| Formula | Case | Method | Energy relative to the unstrained structure [meV atom⁻¹] | Average of the two in-plane principal stresses (tension taken as positive) [GPa] |
|---|---|---|---|---|
| half-Heusler MnPtSn | biaxially strained by +2% in the (111) plane | SevenNet-0 (machine-learned potential) | 5.353 | 2.178 |